Simulation summary

Formula	Case	Functional	Remark	log10 of the backward rate constant in site⁻¹ s⁻¹ at 300 °C and unit coverages	Base-10 logarithm of the reaction probability per incident gas molecule at 300 °C, if not blocked by the layer
SiH$_3$Cl* → SiH$_3$* + Cl* on Ni/Si-terminated NiSi(111) with 0.6 iPr-dad per nm²	1.54 nm² cell, iPr-dad: 1,4-diisopropyl-1,4-diazabutadiene	harmonic transition-state theory on optB88-vdW//rev-vdW-DF2	the same calculation in rev-vdW-DF2 missed its lab check on clean surfaces' barriers; the saddle is mainly another motion than the bond's breaking; further bonds break past the saddle	-2.2	-1.7